Computed values

| crystal | space group | system | method | remark | result |
|---|---|---|---|---|---|
| reaction Si(CH3)3(OC(CF3)(CHC(CF3)(O)))* → hfac* + Si(CH3)3* on Cu(111) | - | hfac: hexafluoroacetylacetonate | RPBE//rev-vdW-DF2 | the reactant is unbound in this method, so this means little | activation barrier relative to the adsorbed reactant 1.62 eV |
| In₂LiRh | Fm-3m | - | r2SCAN | - | lattice parameter a 6.4648 Å |